Calculated properties

[GGA-PBE] AlAs, (110) surface plane, 22.3 Å thin film: CBM depth below vacuum = 4.3 eV [experiment: AlAs (F-43m): electron affinity 3.5 eV (300 K)]